Calculated properties

Within PBE0@PBE, a nanosheet of W2MoS3Se3 (remark: doubtful) is found to have an electron affinity of 3.02 eV.
A nanosheet of InS (both in-plane lattice constants changed by +2.4%) was studied in DFT-HSE06, where its electron affinity equals 4.30 eV.
Within DFT-PBEsol, a sheet of ScGeSbTe4 (remark: doubtful) is found to have an electron affinity of 4.43 eV.
Within PBEsol+SOC, a nanosheet of W2Mo2S5Se3 (remark: doubtful) is found to have an electron affinity of 3.93 eV.
A sheet of Sb2Te3 was studied in r2SCAN+D3(BJ), where its electron affinity equals 4.06 eV.
A nanosheet of PtS2 was studied in DFT-r2SCAN, where its electron affinity equals 4.59 eV.
A nanosheet of SnSe2 was studied in DFT-PBE, where its electron affinity equals 5.27 eV.
Within PW91, a nanosheet of TiHf2S6 is found to have an electron affinity of 5.51 eV.
Within DFT-HSE06, a nanosheet of GeSnS4 is found to have an electron affinity of 5.21 eV.
Within AM05, a sheet of MoSe2 is found to have an electron affinity of 3.71 eV.
A nanosheet of Ge2SSe was studied in DFT (LDA), where its electron affinity equals 3.51 eV.
Within DFT-PBEsol, a nanosheet of HfZr2S6 is found to have an electron affinity of 5.30 eV.
A nanosheet of Sn2SSe (+2.4% uniaxial strain along the shortest lattice vector) was studied in SCAN (remark: doubtful), where its electron affinity equals 3.38 eV.
Within DFT-r2SCAN, a sheet of HfS2 (-1.5% biaxial strain in its plane) is found to have an electron affinity of 5.13 eV.
A nanosheet of WTeSe (both in-plane lattice constants changed by +1.5%) was studied in DFT-PBEsol, where its electron affinity equals 3.65 eV.
A nanosheet of Pb2SeTe was studied in rev-vdW-DF2, where its electron affinity equals 3.71 eV.
Within HSE03, a nanosheet of ZrSnS2Se2 (εxx = +2%, other strain components zero, x ∥ shortest lattice vector) (remark: doubtful) is found to have an electron affinity of 6.20 eV.
A nanosheet of GaSbSeTe2 was studied in TPSS (remark: doubtful), where its electron affinity equals 4.41 eV.
A nanosheet of HfPt2SSe5 (+2% uniaxial strain along the shortest lattice vector) was studied in HSE06@PBE (remark: doubtful), where its electron affinity equals 4.60 eV.
A nanosheet of Y2Se3 was studied in DFT-PBEsol, where its electron affinity equals 4.72 eV.
A nanosheet of GaSe was studied in revTPSS, where its electron affinity equals 3.59 eV.
Within DFT-r2SCAN, a nanosheet of MoS2 (both in-plane lattice constants changed by -1.2%) is found to have an electron affinity of 4.19 eV.
Within DFT-PBEsol, a nanosheet of Ti2N2FBr (both in-plane lattice constants changed by +1.5%) (remark: doubtful) is found to have an electron affinity of 6.11 eV.
Within WC, a nanosheet of W2Se3S is found to have an electron affinity of 3.78 eV.
Within HSE03, a nanosheet of Bi5SbS9 (both in-plane lattice constants changed by +3%) is found to have an electron affinity of 5.54 eV.
Within rVV10, a nanosheet of MoSeTe (remark: doubtful) is found to have an electron affinity of 4.73 eV.
A nanosheet of Re2Se3S (both in-plane lattice constants changed by +1.5%) was studied in DFT-PBEsol (remark: doubtful), where its electron affinity equals 4.06 eV.
Within WC, a nanosheet of Bi3GaSe3Te3 (lattice parameters set to Bi3SbSe3Te3 values) is found to have an electron affinity of 4.95 eV.
Within DFT-PBE, a nanosheet of SnSSe (remark: doubtful) is found to have an electron affinity of 5.45 eV.
A nanosheet of WTe2 (both in-plane lattice constants changed by +1.5%) was studied in HSE06@PBE (remark: doubtful: the step to a band edge, which was taken from another method's bands, may not hold here), where its electron affinity equals 3.45 eV.
A nanosheet of CdCl2 was studied in DFT-PBE, where its electron affinity equals 4.13 eV.
Within HSE06@PBE, a nanosheet of WMoTe4 is found to have an electron affinity of 3.21 eV.